Relaxed structures from a DFT study of the reaction Si2Cl6* → 2 SiCl3* on Co/Si-terminated CoSi(100) precovered with 3.4 CO per nm²

They can include metastable forms and reference structures, such as a clean host or a free molecule. Learned potentials proposed many of the starting structures, and made any amorphous part.

A slab (C4Co48O4Si48), relaxed in rev-vdW-DF2 with the first 48 atoms held:
104
Lattice="12.4992 0 0 -3.1248 9.3744 0 0 0 25" pbc="T T F"
Co 0 2.219 6
Co 6.25 2.219 6
Co 3.125 5.344 6
Co 9.374 5.344 6
Co 0 8.469 6
Co 6.25 8.469 6
Si 0.983 0 6.055
Si 7.232 0 6.055
Si 4.107 3.125 6.055
Si 10.357 3.125 6.055
Si 0.983 6.25 6.055
Si 7.232 6.25 6.055
Si 4.687 0.58 6.874
Si 10.937 0.58 6.874
Co 2.468 1.562 6.929
Co 8.718 1.562 6.929
Si 1.562 3.704 6.874
Si 7.812 3.704 6.874
Co -0.657 4.687 6.929
Co 5.593 4.687 6.929
Si -1.562 6.829 6.874
Si 4.687 6.829 6.874
Co 2.468 7.812 6.929
Co 8.718 7.812 6.929
Co 4.687 2.468 8.21
Co 10.937 2.468 8.21
Co 1.562 5.593 8.21
Co 7.812 5.593 8.21
Co -1.562 8.718 8.21
Co 4.687 8.718 8.21
Si 0.58 1.562 8.264
Si 6.829 1.562 8.264
Si 3.704 4.687 8.264
Si 9.954 4.687 8.264
Si 0.58 7.812 8.264
Si 6.829 7.812 8.264
Co 5.344 0 9.139
Co 11.594 0 9.139
Si 3.125 0.983 9.084
Si 9.374 0.983 9.084
Co 2.219 3.125 9.139
Co 8.469 3.125 9.139
Si 0 4.107 9.084
Si 6.25 4.107 9.084
Co -0.906 6.25 9.139
Co 5.344 6.25 9.139
Si 3.125 7.232 9.084
Si 9.374 7.232 9.084
Co 0.015 2.211 10.42
Co 6.257 2.226 10.423
Co 3.132 5.349 10.427
Co 9.392 5.354 10.425
Co 0.01 8.457 10.419
Co 6.265 8.473 10.419
Si 7.235 0.009 10.488
Si 4.108 3.127 10.497
Si 10.361 3.131 10.484
Si 0.984 6.247 10.505
Si 7.24 6.261 10.491
Si -2.141 9.371 10.495
Si 4.695 0.569 11.303
Si 10.953 0.568 11.293
Co 2.484 1.533 11.299
Co 8.704 1.571 11.338
Si 1.566 3.687 11.305
Si 7.828 3.696 11.293
Co -0.635 4.652 11.31
Co 5.581 4.694 11.348
Si -1.547 6.811 11.304
Si 4.705 6.821 11.292
Co 2.465 7.818 11.346
Co 8.721 7.815 11.359
Co 10.967 2.448 12.582
Co 4.731 2.451 12.621
Co 1.614 5.597 12.633
Co 7.849 5.568 12.591
Co -1.509 8.724 12.615
Co 4.737 8.696 12.594
Si 0.591 1.53 12.863
Si 6.85 1.493 12.863
Si 3.731 4.629 12.879
Si 9.982 4.633 12.864
Si 6.856 7.743 12.863
Si 0.6 7.774 12.88
Si 3.185 0.933 13.441
Si 9.448 0.892 13.422
Co 2.195 3.051 13.417
Si 6.33 4.012 13.431
Co -0.926 6.176 13.408
Si 3.216 7.142 13.434
Si 0.082 4.042 13.468
Si 9.476 7.144 13.471
Co 8.488 2.998 13.561
Co 5.377 6.123 13.568
Co 2.256 9.238 13.565
Co 8.475 9.264 13.552
C 11.714 0.02 15.3
C 8.61 3.15 15.305
C 5.478 6.27 15.313
C 2.312 9.369 15.313
O 11.787 0.127 16.447
O 5.486 0.099 16.462
O 8.694 3.266 16.45
O 5.559 6.394 16.458
